Calculations on a (010)-oriented surface of Bi$_{2}$Sb$_{2}$Se$_{3}$Te$_{3}$ (No. 8) (8.4-Å-thick slab) with DFT (PBE) yield a CBM depth below vacuum of 4.07 eV.

With PW91, we obtain for a (001)-oriented surface of InGaBi$_{2}$ intermetallic (No. 137) (19.7-Å-thick slab) (remark: doubtful: it includes the strain energy of another functional's geometry) an E$_{surf}$ of 0.19 J/m2.

With PBE+D3(BJ), we obtain for In$_{4}$P$_{3}$Sb (No. 121) a volume per atom of 27.9 Å³/atom.

Calculations on a neutral W-site vacancy (next to 3 S and 3 Se) in W$_{2}$S$_{3}$Se (No. 156) (24 atoms per supercell, pure elements as reference) with TPSS (remark: doubtful: it includes the strain energy of another functional's geometry) yield an E$_{f}$ of 5.26 eV.

With DFT (PBEsol), we obtain for a (10$\bar{1}$0)-oriented surface of magnesium zinc selenide (MgZnSe$_{2}$) (No. 166) (4.4-Å-thick slab) an E$_{surf}$ of 0.44 J/m2.

With HSE06+D3(BJ), we obtain for Mg$_{2}$Zn$_{2}$SiGeS$_{8}$ (No. 12) (remark: doubtful: it includes the strain energy of another functional's geometry) an enthalpy of mixing ΔH$_{mix}$ from the Imma end members MgZnGeS$_{4}$ and MgZnSiS$_{4}$ of 0.586 meV atom⁻¹.

With DFT (r2SCAN), we obtain for substitutional Cd on the Ga site in scandium indium gallium nitride (Sc$_{2}$InGaN$_{4}$) (No. 11) (1 of 4 replaced) a calculated largest gap near E$_{F}$ of 1.342 eV and a calculated energy of the lowest unoccupied state relative to the highest occupied state of 0.000 eV.

Calculations on the (11-20) surface of ZnHgSTe (P3m1) (8.6 Å film) with DFT (PBE) yield an E$_{vac}$ − E$_{VBM}$ of 5.56 eV.

With LDA (VWN), we obtain for HfPtS2Se2 (Pm) a hole effective mass (harmonic mean over directions) of 0.778 m0.

With DFT (r2SCAN), we obtain for a (010)-oriented surface of silver copper sulfide (AgCuS) (No. 62) (7.9-Å-thick slab) a CBM depth below vacuum of 3.77 eV.

With DFT (PBE), we obtain for a (010)-oriented surface of H-LaBO$_{3}$ (7.7-Å-thick slab) a CBM depth below vacuum of 2.52 eV.

Calculations on a (100)-oriented surface of strontium titanium tin oxide (Sr$_{2}$TiSnO$_{6}$) (No. 87) (5.6-Å-thick slab) with DFT (PBE) yield an average nearest-neighbor distance of 2.022 Å, an extent of the slab's atomic coordinates along the surface normal of 4.810 Å and a shortest interatomic distance d$_{min}$ of 1.759 Å.